Computed values

At the PBEsol ΔSCF on r2SCAN+rVV10 geometries level, a surface Zn atom (bonded to 2 F and O, and to S of the adsorbate; 0.2 Å below the adsorbate-free surface's top heavy atom) beside intact adsorbed EtSH on fluorinated wurtzite-phase ZnO(10-10) carrying 11.9 F/nm² (coverage 0.75 per nm²) (remark: its lab check passed, but had no case like this; the surface is metastable, as it has a lower form; a bond of the surface opens) shows a Zn 2p3/2 relative binding energy (substrate line set to zero) of 0.83 eV.